Calculated properties

Compound  Case  Functional  Remark  Result
α-cristobalite SiO2(101) with 4.9 single Si-OH groups per nm²  reaction O-H* + SiCl4 → O-SiCl3* + HCl (first ligand exchange), surface supercell of 1.63 nm²  transition-state theory on HSE06-D3(BJ)//r2SCAN+rVV10  r2SCAN+rVV10 missed its lab check on barriers  log₁₀ of the rate of crossing the barrier from the gas, per free site, in s⁻¹, at p = 1 Torr and T = 100 °C -5.1; log₁₀ of the rate of crossing the barrier from the gas, per free site, in s⁻¹, at p = 1 Torr and T = 200 °C -3.9; log₁₀ of the rate of crossing the barrier from the gas, per free site, in s⁻¹, at p = 1 Torr and T = 300 °C -3.0; log₁₀ of the rate of crossing the barrier from the gas, per free site, in s⁻¹, at p = 1 Torr and T = 400 °C -2.5; log10 of the rate coefficient in s⁻¹ for crossing the barrier out of the adsorbed state at 100 °C -0.1; log10 of the rate coefficient in s⁻¹ for crossing the barrier out of the adsorbed state at 200 °C 2.3
amorphous InGaZnO4  O atom (of a hydroxyl; neighbours Zn at 1.97 Å (which has 4 O), Zn at 2.05 Å (5 O); H at 0.965 Å; 0.96 Å from the defect) at interstitial H (charge -1; as a hydroxyl; nearest metals Zn at 2.3 Å, Zn at 2.5 Å, Ga at 2.6 Å, Zn at 2.6 Å and Ga at 2.7 Å)  r2SCAN meta-GGA  not checked against measurements; a learned potential made the glass; metals trap two of the electrons, and in HSE06 such forms are almost never as stable as charge +1; without the cell's charged background, about 0.2 eV higher per unit of positive charge; with the core hole its sign may differ  O 1s BE shift (initial state only) vs. mean O BE of the defect-free film -0.27 eV; initial-state O 1s core-level binding energy shift relative to the same atom in the defect-free structure 0.46 eV